Crystal; Space group; System; Functional; Result
Mn2CdSi; P4/mmm; -; DFT-PBEsol; "lattice constant a 2.730 Å; lattice constant c 7.174 Å; density 7.776 g/cm³; mean distance to the nearest neighbour 2.516 Å; shortest distance between two atoms 2.445 Å"
Ga2Al3As2Sb3; Cm; -; DFT-PBE; "lattice constant a 22.21 Å; lattice constant b 4.273 Å; lattice constant c 6.006 Å; density 4.451 g/cm³; mean distance to the nearest neighbour 2.564 Å; β of the conventional cell 105.7 °"
Mg2HgZnTe4; C2; -; DFT-PBE; "lattice constant a 9.134 Å; lattice constant b 12.93 Å; lattice constant c 6.459 Å; density 5.079 g/cm³; mean distance to the nearest neighbour 2.745 Å; mean distance from Mg to its 4 nearest neighbours 2.816 Å"
Ni4GeSi3; R3; Fe substituting for Ni (next to 1 Ge, 6 Ni and 6 Si), 12.5% Fe; DFT (r2SCAN); "lattice constant a 6.344 Å; lattice constant c 7.834 Å; mean distance from the doped site to its 13 nearest neighbours 2.576 Å; change in volume per atom -1.396 %"
Hf3S4Se2; P3m1; -; PBE+D3(BJ); "lattice constant a 3.642 Å; lattice constant c 17.57 Å"
Ga2Al3P5; Cm; -; DFT (r2SCAN); "lattice constant a 12.81 Å; lattice constant b 3.866 Å; lattice constant c 9.462 Å; density 3.056 g/cm³; mean distance to the nearest neighbour 2.365 Å; β of the conventional cell 119.5 °"
SbBN2; P3m1; -; rev-vdW-DF2; lattice constant a 2.857 Å
HfSnS4; Cm; -; PBE+D3(BJ); "lattice constant a 6.298 Å; lattice constant b 3.638 Å; lattice constant c 11.70 Å; density 5.272 g/cm³; mean distance to the nearest neighbour 2.560 Å; mean distance from S to its 3 nearest neighbours 2.561 Å"
cubic perovskite BaRuO3; Pm-3m; Rb substituting for Ba, 1 in 7; DFT-PBEsol; "lattice constant a 3.966 Å; mean distance from the doped site to its 12 nearest neighbours 2.859 Å; change in volume per atom -0.670 %"
L10 PdAu; -; -; DFT-PBEsol; "lattice constant a 2.815 Å; lattice constant c 3.964 Å; density 16.04 g/cm³; mean distance to the nearest neighbour 2.809 Å; shortest distance between two atoms 2.809 Å"
Pt3S2Se4; P-3m1; In substituting for Pt (next to 6 Se), 1 in 12; PBE+D3(BJ); "lattice constant a 3.718 Å; lattice constant c 14.49 Å; mean distance from the doped site to its 6 nearest neighbours 2.677 Å; change in volume per atom 1.668 %"
HfZr4C2N3; Cm; -; DFT-PBE; "lattice constant a 5.675 Å; lattice constant b 3.277 Å; lattice constant c 13.51 Å"